| compound | symmetry | case | theory | remark | surface energy σ [J/m2] |
|---|---|---|---|---|---|
| Tl8Ti8W7O34(SO6)F8 | C2 | (100) surface | r²SCAN | perhaps lowered by a distortion | 0.64 |
| ZrAs2 | Pnma | (102) surface | r²SCAN | - | 1.07 |
| LiRh₂As (lithium rhodium arsenide) | No. 225 | (111) surface | r²SCAN | - | 1.09 |
| Co₈Pt intermetallic | No. 139 | (301) surface | r²SCAN+rVV10 | - | 2.52 |
| Mn₆Co₅Ge (manganese cobalt germanide) | No. 44 | (100) surface | r²SCAN | - | 2.19 |
| Ag16InB15Se32 | I-4 | (102) surface | r²SCAN | - | 0.25 |
| Sc₂MgIr₃ intermetallic | No. 65 | (100) surface | r²SCAN | - | 2.11 |
| orthorhombic CsCu₅S₃(100) surface | - | - | r²SCAN | - | 0.33 |
| Sm3Au3Sb4 | I-43d | (211) surface | r²SCAN | - | 0.96 |
| HfSi₂O₆(100) surface | No. 15 | - | r²SCAN | - | 1.43 |
| MnFe14Al | Cmmm | (201) surface | r²SCAN | - | 2.42 |
| LaMo₆Se₈ (lanthanum molybdenum selenide) | No. 148 | (101̄1) surface | r²SCAN | - | 0.53 |
| orthorhombic iron disilicide(211) surface | - | ISPIN = 1 | r²SCAN | - | 2.19 |
| Pd₃Cu₁₃ intermetallic | No. 38 | (100) surface | r²SCAN | - | 1.71 |
| Sc2AsTe | R-3m | (10-14) surface | r²SCAN | - | 0.59 |
| LiBa₈Ag₇Te₈F₈(114) surface | No. 119 | - | r²SCAN+rVV10 | - | 0.63 |